DFT results

At the HSE06 level, Zn₂AuRu in Fm3̄m shows a bulk modulus B0 of 170 GPa.
At the PBEsol level, Al₄GaInP₆ in P3m1 shows a second-order elastic constant C13 of 42.87 GPa, a second-order elastic constant C33 of 168.6 GPa, a second-order elastic constant C44 of 34.23 GPa, a Hill-averaged Poisson ratio of 0.281, an estimated Vickers hardness (empirical correlation) of 6.393 GPa and a polycrystalline longitudinal sound velocity of 6.664 km s⁻¹.
According to r²SCAN, CuCa₂O₃ in Immm (under biaxial strain of -2% in the (100) plane) has a lowest optical phonon frequency at Γ (imaginary shown as negative) of 172.7 cm-1.
According to PBEsol, AuPd₄ in Immm (under biaxial strain of +0.5% in the (010) plane) has a density of states N(E) averaged over approximately EF ± 0.2 eV of 1.815 states/eV per atom, a strain energy per atom of 0.299 meV per atom and a direction-averaged in-plane stress σip (positive for tension) of 0.525 GPa.
At the HISS level, FeNbV₂ in Fm3̄m shows a bulk modulus B0 of 207 GPa.
According to AM05, RuCaSr₃N₄ in P1 has a density of states N(E) averaged over approximately EF ± 0.4 eV of 0.444 states/eV per atom.
According to PBEsol, HgLiKSe₂ in I4̄m2 has a θD^el of 158.2 K.
At the PBEsol level, BeCd₂MgSSe₃ in Pm shows a lowest optical phonon frequency at Γ (imaginary shown as negative) of 25.08 cm-1.